Calculated properties

crystal	space group	functional	remark	alloy formation enthalpy from the P4/mmm parent compounds TiAuZn2 and TiAgZn2 [meV atom⁻¹]
tetragonal Ti4Ag3AuZn8	I4/mmm	DFT (r2SCAN)	doubtful: it includes the strain energy of another functional's geometry	14.58
tetragonal Ti2AgAuZn4	P4/mmm	DFT (PBEsol)	doubtful: the cell and its end members may not have kept one structure	4.639